Simulation summary

Formula, Symmetry, Case, Method, Remark, Result
6R-TaSe2, R3m, "Te substituting for Se (site 1 of 4), 1 in 16", rVV10, "doubtful: the cells may differ in a second way, such as a distortion that only some of them made, so their differences needn't come from the stated change", electronic density of states near the Fermi level (within about 0.4 eV) 0.562 states/eV per atom
In4Y3, R-3, "neutral missing Y atom, simulation box of 28 atoms", HSE06, -, electronic density of states near the Fermi level (within about 0.4 eV) 0.494 states/eV per atom
ZnPd9Nb2, P4/mmm, -, PBEsol, "doubtful: the average over energy may be far from the value at the Fermi level itself, and can even change the other way", electronic density of states near the Fermi level (within about 0.4 eV) 0.566 states/eV per atom
Si8CGe7, Cm, "neutral H interstitial, simulation box of 32 atoms", HSE06, -, electronic density of states near the Fermi level (within about 0.4 eV) 0.079 states/eV per atom
tetrataenite (FeNi), -, "Pd incorporated on the Fe sublattice, with 25% palladium", LDA, -, electronic density of states near the Fermi level (within about 0.4 eV) 0.882 states/eV per atom; DOS spin polarization near EF -52.19 %; total magnetic moment per cell 11.06 μB; maximum local spin moment 2.766 μB
CuRh3, C2/m, -, HSE12s, -, electronic density of states near the Fermi level (within about 0.4 eV) 0.797 states/eV per atom
Mg3Zr, P4/mmm, -, SOGGA, -, electronic density of states near the Fermi level (within about 0.4 eV) 0.605 states/eV per atom
ZnCu2AsS4, I-42m, "Te incorporated on the S sublattice, 1 of 16 replaced", PBEsol, -, electronic density of states near the Fermi level (within about 0.4 eV) 0.368 states/eV per atom
ordered CuIn0.5Ga1.5Te4, F222, -, mBEEF, -, electronic density of states near the Fermi level (within about 0.4 eV) 0.493 states/eV per atom
alpha-diplatinum silicide, -, -, PBEsol, -, electronic density of states near the Fermi level (within about 0.4 eV) 0.269 states/eV per atom
WTiHfGe6, P2, "neutral Ti on the W site, simulation box of 36 atoms", PBEsol, -, electronic density of states near the Fermi level (within about 0.4 eV) 0.323 states/eV per atom
Hf2Zr2SiC2, Cmcm, -, LDA, -, electronic density of states near the Fermi level (within about 0.4 eV) 0.471 states/eV per atom
ZnCa, Cmcm, "neutral Ca interstitial, simulation box of 24 atoms", HSE06, -, electronic density of states near the Fermi level (within about 0.4 eV) 0.571 states/eV per atom
SnPtTa6, Pm-3, "neutral Sn on the Pt site, simulation box of 32 atoms", LAK, -, electronic density of states near the Fermi level (within about 0.4 eV) 0.894 states/eV per atom
Zr6C5O, C2/m, -, HISS, -, electronic density of states near the Fermi level (within about 0.4 eV) 0.163 states/eV per atom
ordered Zr0.5Ti0.5Te2, P2/m, "Sc incorporated on the Zr sublattice, 1 of 4 replaced", LDA, -, electronic density of states near the Fermi level (within about 0.4 eV) 0.399 states/eV per atom
ordered LaZn2Ga0.5Al1.5, P-4m2, "neutral Zn on the La site, simulation box of 30 atoms", r2SCAN+SOC, -, electronic density of states near the Fermi level (within about 0.4 eV) 0.308 states/eV per atom
Pt4TaY2Ge3, C222, -, r²SCAN, -, electronic density of states near the Fermi level (within about 0.4 eV) 0.526 states/eV per atom
Al3PdCa2, R-3m, "neutral missing Al atom, simulation box of 24 atoms", PBEsol, -, electronic density of states near the Fermi level (within about 0.4 eV) 0.493 states/eV per atom
SnNi2Hf2(1 0 0) slab, P42/mnm, film thickness 7.0 Å, r²SCAN, -, electronic density of states near the Fermi level (within about 0.4 eV) 0.674 states/eV per atom
Ir4Cu3CaO12, Im-3, "Ag incorporated on the Cu sublattice, 1 of 6 replaced", r2SCAN+rVV10, -, electronic density of states near the Fermi level (within about 0.4 eV) 0.631 states/eV per atom
In7N2P2Sb3, R3m, "neutral missing In atom (site 5 of 7), simulation box of 42 atoms", PBEsol, -, electronic density of states near the Fermi level (within about 0.4 eV) 0.249 states/eV per atom
InRh3Mg3, R-3m, "Ir incorporated on the Rh sublattice, 1 of 12 replaced", PBEsol, -, electronic density of states near the Fermi level (within about 0.4 eV) 0.308 states/eV per atom
Mo3P (trimolybdenum phosphide), C2, "As incorporated on the P sublattice, 1 of 8 replaced", BEEF-vdW, -, electronic density of states near the Fermi level (within about 0.4 eV) 0.724 states/eV per atom
Ga3Rh4Cr, R-3m, "neutral Ga on the Rh site (8-fold site), simulation box of 32 atoms", r²SCAN, -, electronic density of states near the Fermi level (within about 0.4 eV) 0.467 states/eV per atom; DOS spin polarization near EF 36.31 %; total magnetic moment per cell 14.54 μB; maximum local spin moment 3.253 μB
RuO2 (ruthenium dioxide), Pa-3, -, TM, -, electronic density of states near the Fermi level (within about 0.4 eV) 0.532 states/eV per atom
TaTi4Ge3, C2/c, "As incorporated on the Ge sublattice (next to 2 Ge and 8 Ti), 1 of 12 replaced", SG4, -, electronic density of states near the Fermi level (within about 0.4 eV) 0.853 states/eV per atom
Bi6AuPd, R-3, -, WC, -, electronic density of states near the Fermi level (within about 0.4 eV) 0.495 states/eV per atom
Pt2Zr2Sr, I4/mmm, "neutral O interstitial, simulation box of 25 atoms", PBEsol, -, electronic density of states near the Fermi level (within about 0.4 eV) 0.553 states/eV per atom
T′-lanthanum cuprate, -, "K incorporated on the La sublattice, 1 of 10 replaced", BEEF-vdW, -, electronic density of states near the Fermi level (within about 0.4 eV) 0.759 states/eV per atom
Pt3Mg, Pm-3m, "neutral Pt on the Mg site, simulation box of 32 atoms", mBEEF, -, electronic density of states near the Fermi level (within about 0.4 eV) 0.781 states/eV per atom
TaTi5Sb2, P-4m2, -, mBEEF, -, electronic density of states near the Fermi level (within about 0.4 eV) 1.317 states/eV per atom